First-principles data

PET-OMat-S (machine-learned potential) gives NbRh2 (Cmmm) (remark: without LO-TO splitting) a highest zone-center phonon frequency of 231 cm-1.
TM gives CaMgCu (I4mm) (remark: doubtful) a density of states within about 0.2 eV of the Fermi level of 0.556 states/eV per atom.